Computed values

r2SCAN molecular dynamics predicts that one impact of a neutral 25 eV Ar atom on fluorine-terminated silicon (100) in the 2×1 reconstruction (one F at each end of every dimer) (incident along the normal, aimed at a point 0.1 Å from the highest Si atom, on a line that passes 0.59 Å from F 1.5 Å above the top and 0.10 Å from Si at the top, slab at 0 K, depths below the host's highest atom, negative above it) (remark: one trajectory, not a mean) has a ΔE_pot at 289 fs of 10.07 eV and a ΔE_pot at 415 fs of 9.85 eV.
r2SCAN molecular dynamics predicts that one impact of a neutral 25 eV F atom on clean W(110) (incident along the normal, aimed at a point 0.1 Å from the highest W atom, on a line that passes 0.10 Å from W at the top and 1.48 Å from W 2.1 Å below the top, slab at 0 K, depths below the host's highest atom, negative above it) (remark: the pseudopotentials make the closest collision's repulsion too high; one trajectory, not a mean) has a ΔE_pot at 23.2 fs of -2.32 eV, a ΔE_pot at 63.8 fs of 4.27 eV and a ΔE_pot at 147.8 fs of 4.21 eV.
r2SCAN molecular dynamics predicts that one impact of a neutral 4 eV Xe atom on bare Pt(111) (incident at 45° from the normal, on a line that passes 0.70 Å from Pt at the top and 1.57 Å from Pt at the top, slab at 0 K, depths below the host's highest atom, negative above it) (remark: one trajectory, not a mean) has a ΔE_pot at 167.1 fs of 1.85 eV, a ΔE_pot at 179.1 fs of 1.60 eV, a ΔE_pot at 215.1 fs of 1.10 eV, a ΔE_pot at 251.1 fs of 1.03 eV, a ΔE_pot at 323.1 fs of 0.80 eV and a ΔE_pot at 359.1 fs of 0.57 eV.
r2SCAN molecular dynamics gives one impact of a neutral 50 eV Ar atom on a-SiO2 with 1.4 free OH/nm² (incident at 30° from the normal, on a line that passes 1.84 Å from O 1.0 Å below the top and 1.53 Å from O 2.8 Å below the top, slab at 0 K, depths below the host's highest atom, negative above it) (remark: one trajectory, not a mean; a learned potential made the glass) a ΔE_pot at 26.4 fs of 2.59 eV, a ΔE_pot at 30.8 fs of 3.22 eV, a ΔE_pot at 48.3 fs of 4.68 eV, a ΔE_pot at 69.2 fs of 12.33 eV, a ΔE_pot at 80.6 fs of 20.24 eV and a ΔE_pot at 93.1 fs of 17.77 eV.